Simulation summary

Compound; Case; Method; Remark; Electric quadrupole coupling constant C_Q of the O-17 nucleus [MHz]; EFG asymmetry parameter η
amorphous InGaZnO4 quenched at 270 K/ps; "O atom (bonded to 1 In, 1 Ga and 1 Zn; to 2 In, 1 Ga and 1 Zn without the defect; 1.81 Å from the defect) at interstitial H (charge -1; as a hydroxyl; nearest metals Ga at 2.4 Å, In at 2.5 Å, Zn at 2.5 Å, In at 2.8 Å and In at 2.8 Å)"; r²SCAN; "such values missed their lab check; a learned potential made the glass; metals trap two of the electrons, and in HSE06 such forms are almost never as stable as charge +1; includes a lasting rearrangement of the glass"; 4.21; 0.74